DFT results

DFT-PBEsol gives Au$_{2}$PbPSb (No. 38) (+3.6% [010] uniaxial strain, lateral dimensions fixed) an average distance from each atom to its closest neighbor of 2.496 Å, a shortest Sb–neighbor distance in the first coordination shell of 2.512 Å and a longest Sb–X distance (X = first-shell neighbor) of 2.578 Å.
DFT-PBEsol gives a 2D form of InBiSb$_{4}$Se$_{6}$Te$_{3}$ (+2.4% in-plane biaxial strain) an average distance from each atom to its closest neighbor of 2.837 Å, an out-of-plane distance between the outermost atoms of 6.985 Å, a shortest In–neighbor distance in the first coordination shell of 2.718 Å and a longest In–X distance (X = first-shell neighbor) of 2.718 Å.
DFT-PBE predicts that Li5HfP3 (C2/c) (-2.4% biaxial strain in the (001) plane, other dimensions held) has an average distance from each atom to its closest neighbor of 2.497 Å, a shortest Li–neighbor distance in the first coordination shell of 2.476 Å and a longest Li–X distance (X = first-shell neighbor) of 3.090 Å.
DFT-PBE gives Sn2Ge3SiN8 (C2) (+3.6% biaxial strain in the (001) plane, other dimensions held) an average distance from each atom to its closest neighbor of 1.885 Å, a shortest Si–neighbor distance in the first coordination shell of 1.802 Å and a longest Si–X distance (X = first-shell neighbor) of 1.808 Å.
DFT-PBE gives R-Nb$_{2}$O$_{5}$ (No. 12) (+2% biaxial (001) strain at constant perpendicular cell length) (remark: doubtful: the pseudopotential, basis or grid may have caused an error) an average distance from each atom to its closest neighbor of 1.864 Å, a shortest Nb–neighbor distance in the first coordination shell of 1.760 Å and a longest Nb–X distance (X = first-shell neighbor) of 2.275 Å.
DFT-PBEsol predicts that NiRu (No. 123) (with the lattice vectors of NiFe) has an average distance from each atom to its closest neighbor of 2.475 Å and a mean Ru-site bond distance (CN = 12) of 2.480 Å.
DFT-PBEsol predicts that SrHfO$_{3}$ (No. 160) (under an applied pressure of 5 GPa) (remark: doubtful) has an average distance from each atom to its closest neighbor of 2.167 Å, a shortest Sr–neighbor distance in the first coordination shell of 2.748 Å and a longest Sr–X distance (X = first-shell neighbor) of 3.012 Å.
DFT-PBEsol predicts that a sheet of GeSSe (on the lattice of PtSSe) has an average distance from each atom to its closest neighbor of 2.507 Å, an out-of-plane distance between the outermost atoms of 2.826 Å and a mean Ge-site bond distance (CN = 6) of 2.520 Å.
PBE+D3(BJ) predicts that ordered BiTe$_{0.5}$Se$_{0.5}$ (No. 156) (+2.25% biaxial (0001) strain at constant perpendicular cell length) has an average distance from each atom to its closest neighbor of 3.044 Å, a shortest Bi–neighbor distance in the first coordination shell of 2.935 Å and a longest Bi–X distance (X = first-shell neighbor) of 3.477 Å.
PBE+D3(BJ) predicts that ordered SnS$_{1.5}$Se$_{0.5}$ (No. 11) (-2.25% biaxial (001) strain at constant perpendicular cell length) has an average distance from each atom to its closest neighbor of 2.583 Å, a shortest Se–neighbor distance in the first coordination shell of 2.674 Å and a longest Se–X distance (X = first-shell neighbor) of 2.681 Å.
DFT-PBE gives a 2D form of SnO (with the lattice vectors of CdO) an average distance from each atom to its closest neighbor of 2.177 Å, an out-of-plane distance between the outermost atoms of 2.874 Å and a mean Sn-site bond distance (CN = 5) of 2.347 Å.
DFT-PBEsol predicts that YInN$_{2}$ (No. 166) (with the lattice vectors of ScInN$_{2}$) has an average distance from each atom to its closest neighbor of 2.278 Å and a mean Y-site bond distance (CN = 6) of 2.291 Å.
DFT (r2SCAN) predicts that TiMn$_{2}$NbO$_{8}$ (No. 65) (with the lattice vectors of TiV$_{2}$NbO$_{8}$) has an average distance from each atom to its closest neighbor of 1.939 Å and a mean Mn-site bond distance (CN = 6) of 1.951 Å.
DFT-PBE predicts that RuCu$_{2}$ (No. 225) (with the lattice vectors of CoCu$_{2}$) has an average distance from each atom to its closest neighbor of 2.396 Å and a mean Ru-site bond distance (CN = 8) of 2.396 Å.
DFT-PBEsol predicts that Sr2TiRuO6 (I4/m) (+3% uniaxial strain along [001], other dimensions held) has an average distance from each atom to its closest neighbor of 2.104 Å, a shortest O–neighbor distance in the first coordination shell of 1.945 Å and a longest O–X distance (X = first-shell neighbor) of 2.015 Å.
DFT-PBE predicts that NaMnAs (No. 129) (+2.25% shear deformation between [110] and [001]) has an average distance from each atom to its closest neighbor of 2.704 Å, a shortest Na–neighbor distance in the first coordination shell of 3.060 Å and a longest Na–X distance (X = first-shell neighbor) of 3.645 Å.
DFT-PBEsol gives ordered Hf$_{0.5}$Zr$_{0.5}$O$_{2}$ (No. 166) (with the lattice vectors of HfVO$_{4}$) an average distance from each atom to its closest neighbor of 2.093 Å and a mean Zr-site bond distance (CN = 8) of 2.114 Å.
DFT-PBE gives Ga4PAs3 (R3m) (-4.5% uniaxial strain along [0001], other dimensions held) an average distance from each atom to its closest neighbor of 2.396 Å, a shortest As–neighbor distance in the first coordination shell of 2.417 Å and a longest As–X distance (X = first-shell neighbor) of 2.445 Å.
PBE+D3(BJ) predicts that ordered Mo$_{0.5}$W$_{0.5}$S$_{2}$ (No. 12) (+1% biaxial (100) strain at constant perpendicular cell length) has an average distance from each atom to its closest neighbor of 2.408 Å, a shortest S–neighbor distance in the first coordination shell of 2.405 Å and a longest S–X distance (X = first-shell neighbor) of 2.414 Å.
DFT-PBE gives ZrHfC2 (P4/mmm) (on the lattice of ZrTiC2) an average distance from each atom to its closest neighbor of 2.266 Å and a mean Hf-site bond distance (CN = 6) of 2.273 Å.
DFT-PBEsol predicts that B2 AuLi (remark: doubtful) has an average distance from each atom to its closest neighbor of 2.672 Å and a mean Au-site bond distance (CN = 8) of 2.672 Å.
DFT-PBE predicts that GaAlNAs (No. 25) (with the lattice vectors of GaAlNP) has an average distance from each atom to its closest neighbor of 2.073 Å and a mean As-site bond distance (CN = 4) of 2.350 Å.
DFT-PBE predicts that SrBiCuSe$_{3}$ (No. 63) (with the lattice vectors of SrBiCuS$_{3}$) has an average distance from each atom to its closest neighbor of 2.639 Å and an avg. 1NN shell distance (Se site) of 2.500 Å.
DFT-PBE predicts that Ga$_{2}$NP (No. 156) (with the lattice vectors of Ga$_{2}$NAs) has an average distance from each atom to its closest neighbor of 2.135 Å and a mean P-site bond distance (CN = 4) of 2.362 Å.
DFT-PBE gives FeO (Fm-3m) (+1.12% shear strain between [110] and [001]) an average distance from each atom to its closest neighbor of 2.155 Å, a shortest Fe–neighbor distance in the first coordination shell of 2.155 Å and a longest Fe–X distance (X = first-shell neighbor) of 2.155 Å.
PBE+D3(BJ) predicts that BiPTe$_{2}$ (No. 156) (with the lattice vectors of BiAsTe$_{2}$) has an average distance from each atom to its closest neighbor of 2.918 Å and an avg. 1NN shell distance (P site) of 2.864 Å.
DFT-PBEsol gives SbAlNP (No. 156) (with the lattice vectors of GaAlNP) an average distance from each atom to its closest neighbor of 2.114 Å and an avg. 1NN shell distance (Sb site) of 2.290 Å.
DFT-PBE predicts that NiFe (P4/mmm) (+6.75% shear strain between [001] and [110]) has an average distance from each atom to its closest neighbor of 2.452 Å, a shortest Ni–neighbor distance in the first coordination shell of 2.443 Å and a longest Ni–X distance (X = first-shell neighbor) of 2.594 Å.
DFT-PBE predicts that La$_{3}$TaO$_{7}$ (No. 65) (+1% biaxial (001) strain at constant perpendicular cell length) has an average distance from each atom to its closest neighbor of 2.186 Å, a shortest Ta–neighbor distance in the first coordination shell of 1.984 Å and a longest Ta–X distance (X = first-shell neighbor) of 2.032 Å.
DFT-PBE predicts that Ta2W3MoN6 (P3m1) (+3% biaxial strain in the (11-20) plane, other dimensions held) has an average distance from each atom to its closest neighbor of 2.041 Å, a shortest W–neighbor distance in the first coordination shell of 2.013 Å and a longest W–X distance (X = first-shell neighbor) of 2.150 Å.
DFT-PBEsol predicts that Ga4AlN5 (R3m) (+3.38% shear strain between [1-100] and [0001]) has an average distance from each atom to its closest neighbor of 1.925 Å, a shortest Al–neighbor distance in the first coordination shell of 1.889 Å and a longest Al–X distance (X = first-shell neighbor) of 1.929 Å.
DFT-PBE gives ZrPtSi (No. 62) (+1.8% shear deformation between [001] and [010]) an average distance from each atom to its closest neighbor of 2.574 Å, a shortest Zr–neighbor distance in the first coordination shell of 2.765 Å and a longest Zr–X distance (X = first-shell neighbor) of 3.503 Å.